With RPBE, we obtain for P diffusion along the symmetric tilt grain boundary of hcp Ru with boundary plane (11-24) and tilt axis [1-100] (remark: the same calculation in r2SCAN missed its lab check) a solute segregation energy from the preferred site in bulk ruthenium (negative for binding) of -2.12 eV.